Simulation summary

compound & symmetry & theory & result \\
\hline
CoNi$_3$Pt$_{12}$ & P4/mmm & r2SCAN & Co 3d PDOS at E$_F$ (states/eV/Co atom) 0.59; Ni 3d PDOS at E$_F$ (states/eV/Ni atom) 1.61; Pt 5d PDOS at E$_F$ (states/eV/Pt atom) 0.97 \\
Y2Ni3 & Fdd2 & r2SCAN & plasma frequency 1.90 eV; Fermi velocity v$_F$ (rms) 1.98 ×10⁵ m/s; ρ$_0$ × λ 29.3 ×10⁻¹⁶ Ω m²; smallest principal plasma frequency 1.62 eV; maximum plasma energy ħω_p 2.16 eV; ρλ along the most favorable axis 24.7 ×10⁻¹⁶ Ω m² \\